Computed values

* LaSnBO5 (P31): HSE atomic volume 12.8 Å3/atom
* monoclinic ordered Mg0.8Zn0.2Se (#4), (20-1) surface plane: r²SCAN specific surface energy 0.47 J/m2
* TaNb2B2 (P4/mbm), (310) surface: r²SCAN specific surface energy 3.51 J/m2
* tetragonal Y4Pd3Al16 (#123): r²SCAN spectral width of the hyperbolic region 0.00 eV, chroma C* 1, CIELAB L* 80, a* (+ red, − green) 0.00, b* -1, minimum plasma frequency over polarization directions 1.94 eV
* cubic WFe22B6 (#216): r²SCAN shear modulus G 95 GPa, elastic modulus 243 GPa
* LaAgOSe (P4/nmm): HSE computed band gap E_g 2.17 eV
* cubic Cu3TiTe4 (#215), (111) surface plane: r²SCAN specific surface energy 0.46 J/m2
* tetragonal Cu2AlBS4 (#82): Boltzmann equation in r2SCAN+rVV10 highest-to-lowest directional ratio of lattice thermal conductivity κ_l at 300 K obtained by solving the BTE with r2SCAN force constants 1.14, lowest principal lattice thermal conductivity at 300 K from the phonon Boltzmann equation with r2SCAN force constants 7.31 W/mK, mean relative phonon linewidth at 300 K (dispersion-corrected r2SCAN) 1.8 %, lattice thermal conductivity (κ_xx + κ_yy + κ_zz)/3 at 300 K (r2SCAN, BTE) 7.67 W/mK
* rhombohedral La4SiO2 (#166): r2SCAN+rVV10 shear modulus G 20 GPa, elastic modulus 53 GPa
* orthorhombic Ca2MgPd2 (#71), (013) surface plane: GGA-PBEsol specific surface energy 0.89 J/m2
* Ni11NbO8(BO3)4 (C2/c): Boltzmann equation in r2SCAN+U κ_C/(κ_P + κ_C) at T = 300 K (r2SCAN+U phonon BTE) 8.26 %, mean fractional phonon linewidth ⟨Γ/ω⟩ at T = 300 K from r²SCAN+U 1.4 %
* rhombohedral CaMnSe2 (#166): HSE computed min. direct gap 2.92 eV